DFT results

As measured, AuSn (P63/mmc) has a formation enthalpy of -30.5 kJ/mol (hexagonal, 298 K). We ran DFT (r2SCAN) on δ-AuSn and found that its formation enthalpy is -0.13 eV atom⁻¹.